Calculated properties

According to r2SCAN-D4//ωB97X-D3(BJ), the gas-phase dissociative ionization e⁻ + AlHCl2 → AlCl2⁺ + H + 2 e⁻ (remark: not checked against measurements) has a 0 K thermochemical limit for the reaction of 11.34 eV.
At the PBE0-D3(BJ)//ωB97X-D3(BJ) level, the gas-phase dissociative ionization e⁻ + Htfac → CH3C(O)CHCCF3⁺ (as loosely held pieces) + OH + 2 e⁻ (parent molecule: trifluoroacetylacetone (enol)) shows a 0 K thermochemical limit for the reaction of 13.06 eV.
According to PBE0-D3(BJ)//ωB97X-D3(BJ), dissociative electron capture by gaseous Si2H4 to give SiH2⁻ and SiH2 (parent molecule: disilene) (remark: not checked against measurements) has a 0 K thermochemical limit for the reaction of 1.58 eV.
According to ωB97M-V//ωB97X-D3(BJ), ion-pair production in the gas phase (e + BCl2(NH2) → BCl2⁺ + NH2⁻ + e) (remark: not checked against measurements) has a 0 K thermochemical limit for the reaction of 12.40 eV.
According to PBE0-D3(BJ)//ωB97X-D3(BJ), ion-pair production in the gas phase (e + TiClBr3 → TiBr3⁺ + Cl⁻ + e) (remark: not checked against measurements) has a 0 K thermochemical limit for the reaction of 8.97 eV.
According to r2SCAN-D4//ωB97X-D3(BJ), the gas-phase dissociative electron attachment e⁻ + SiMe3(OPh) → SiMe3 + OPh⁻ (remark: not checked against measurements) has a 0 K thermochemical limit for the reaction of 1.87 eV.
According to ωB97M-V//ωB97X-D3(BJ), the gas-phase dissociative ionization e⁻ + MoCl4(OMe) → MoCl4⁺ + OCH3 + 2 e⁻ (remark: not checked against measurements) has a 0 K thermochemical limit for the reaction of 11.08 eV.
At the r2SCAN-D4//ωB97X-D3(BJ) level, ion-pair production in the gas phase (e + Fe(O2CH)2 → Fe(O2CH)⁺ + O2CH⁻ + e) (remark: not checked against measurements) shows a 0 K thermochemical limit for the reaction of 8.87 eV.